| Formula | System | Theory | Remark | Result |
|---|---|---|---|---|
| 19.1° [111] asymmetric tilt grain boundary (-1 5 -4)/(-1 2 -1) in fcc Cu | - | r²SCAN | a lower structure may exist; may depend on the cell's size | excess volume per area 0.26 Å; shortest Cu-Cu distance 2.26 Å |
| pristine anatase TiO2(101) | etch step PF3(g) → F (on 1 Ti) + PF2 (on 1 O and 1 Ti) (PF3 breaking its P-F bond), A_cell = 1.16 nm² | transition-state theory on r²SCAN+rVV10 | not checked against measurements | log10 of the rate of crossing the barrier in s⁻¹ (from the gas at 1 Torr, per free site, 25 °C) -3.7; log10 of the rate of crossing the barrier in s⁻¹ (from the gas at 1 Torr, per free site, 250 °C) -1.6; log10 of the rate of crossing the barrier in s⁻¹ (from the gas at 1 Torr, per free site, 600 °C) -0.3; log10 of the rate constant of crossing the barrier in s⁻¹ (from the adsorbed state, 25 °C) -0.7; log10 of the rate constant of crossing the barrier in s⁻¹ (from the adsorbed state, 250 °C) 4.6; log10 of the rate constant of crossing the barrier in s⁻¹ (from the adsorbed state, 600 °C) 7.4 |
| gaseous SnH2(CO) | name: carbonyldihydridotin | B2GP-PLYP-D3(BJ)//ωB97X-D3(BJ) | not checked against measurements | vertical ionization energy 8.59 eV; adiabatic ionization energy 8.14 eV; adiabatic electron affinity 0.69 eV; anion vertical detachment energy 1.17 eV |
| 3C-silicon carbide | Co interstitial, at the lowest point of the migration energy curve | r²SCAN | not checked against measurements | relaxation volume (charge 0) 8.6 Å³ |
| one Ru atom on free-standing monolayer 1H-MoS2 with one Mo vacancy | at its deepest site | r²SCAN+rVV10 | - | distance from the sheet's mid-plane 0.00 Å; Bader charge of Ru 0.61 e; Hirshfeld moment of Ru 0.00 μB; net spin moment 0 μB; shortest Ru-S distance 2.31 Å; shortest Ru-Mo distance 2.97 Å |
| reaction TiOF2⁺(g) → TiF2⁺(g) + O(g) | - | ωB97M-V//ωB97X-D3(BJ) | not checked against measurements; unsure, as CCSD(T) disagrees | dissociation energy at 0 K 2.87 eV |
| surface reaction SiCl2(ads) → SiCl(ads) + Cl(ads) on Co/Si-terminated CoSi(100) initially covered with 10.2 O adatoms per nm² | slab cell with a surface area of 1.17 nm² | r²SCAN+rVV10//rev-vdW-DF2 | the same calculation in rev-vdW-DF2 missed its lab check on clean surfaces' barriers; the surface itself rearranges; the energy of spin polarization is rev-vdW-DF2's; the layer rearranges into a lower form than its reference; an adsorbed state may be short-lived; the layer has a lower arrangement that the search missed; the saddle has no imaginary mode on a rigid slab; may include a further rebuilding of the surface; the slab's lower magnetic state isn't used | reverse activation barrier from the separately adsorbed products 0.93 eV |
| HfO2(-111) (monoclinic, fluorinated, F coverage 18.3 nm⁻²) | C atom (bonded to 3 H and C) of intact adsorbed EtSH, 0.76 nm⁻² coverage | r²SCAN on r²SCAN+rVV10 geometries | the surface is metastable, as it has a lower form; a bond of the surface opens | Bader charge of C (ground state) 0.05 e; Bader charge of C (with the core hole, counting its charge) -1.09 e; adsorbate's gain of Bader electrons with the core hole (which overstates the charge transfer) 0.10 |